First-principles data

We ran HISS on the (110) surface of CdSiSb2 in I-42d (9.0 Å film) and found that its theoretical smallest direct gap is 1.050 eV.
We ran r2SCAN+rVV10 on a neutral interstitial boron atom in Pd8Co in I4/mmm (27 atoms per supercell) (remark: doubtful) and found that its spin polarisation near the Fermi level is -27.10 % and its net spin moment of the cell is 11.72 μB.
When PbSnMnZr6 in P-6 is calculated with optB88-vdW, the density of states within about 0.4 eV of the Fermi level is 1.079 states/eV per atom.
We ran r2SCAN on Ni9Nb4Ti2 in Cm and found that its lattice constant a is 8.439 Å, its lattice constant b is 11.04 Å, its lattice constant c is 5.963 Å, its density is 8.400 g/cm³, its mean distance to the nearest neighbour is 2.508 Å and its β of the conventional cell is 134.9 °.
We ran BEEF-vdW on an indium substitutional on palladium in PdSr2Ba3 in Immm (dopant: In, 25%) and found that its density of states within about 0.4 eV of the Fermi level is 1.239 states/eV per atom.
We ran HSE06 on a neutral barium monovacancy (8-fold site) in Ni5Ba6O15 in R32 (26 atoms per supercell) and found that its theoretical widest gap near the Fermi level is 1.809 eV, its theoretical gap between filled and empty levels is 1.809 eV, its net spin moment of the cell is 2 μB and its largest spin moment on one atom is 1.314 μB.
We ran MACE-MPA-0 (machine-learned potential) on Sr2SbNO3 in Cmcm and found that its volume is 15.3 Å³ per atom.
We ran HSE06 on the (110) facet of Al2CoTa in P4/mmm (thickness t = 8.0 Å) and found that its density of states within about 0.2 eV of the Fermi level is 0.315 states/eV per atom, its spin polarisation near the Fermi level is 5.12 % and its largest spin moment on one atom is 1.633 μB.
When a chlorine substitutional on oxygen (4-fold site) in TiBaAs2O8 in P-3 (1 of 24 replaced) is calculated with r2SCAN, the substitution energy is 2.15 eV.
When Ba2Sr4Te5S in P-1 is calculated with MACE-MPA-0 (machine-learned potential), the formation energy is -1.81 eV per atom.
We ran HSE06 on the (100) surface of PtCu3 in I4/mmm (5.6 Å film) and found that its density of states within about 0.2 eV of the Fermi level is 0.216 states/eV per atom.
When Mn2SrSi2 in Fmmm is calculated with SevenNet-l3i5 (machine-learned potential), the elastic constant C44 is 54.50 GPa, the Poisson's ratio (Hill average) is 0.192, the longitudinal speed of sound in a polycrystal is 5.170 km/s, the transverse speed of sound in a polycrystal is 3.192 km/s and the elastic Debye temperature is 401.6 K.
When a phosphorus substitutional on selenium (next to 3 Mg and 3 Pb) in PbMgSe2 in C2/m (1 of 16 replaced) is calculated with r2SCAN, the lattice constant a is 13.64 Å, the lattice constant b is 4.094 Å, the lattice constant c is 7.232 Å, the mean distance from the doped site to its 6 nearest neighbours is 2.789 Å and the change in volume per atom is -1.310 %.
We ran rVV10 on a neutral Mo vacancy (site 1 of 3) in WMo3S2Te6 in Pm (24-atom cell, from the pure elements) and found that its formation energy is 1.89 eV.
We ran EV93 on a neutral palladium monovacancy (12-fold site) in Pd3SrP in C2/m (30 atoms per supercell) and found that its density of states within about 0.4 eV of the Fermi level is 0.430 states/eV per atom.
When an iridium substitutional on tantalum in D022 Al3Ta (1 of 9 replaced) is calculated with MS-PBEl (remark: doubtful: it includes the strain energy of another functional's geometry), the substitution energy is -0.12 eV.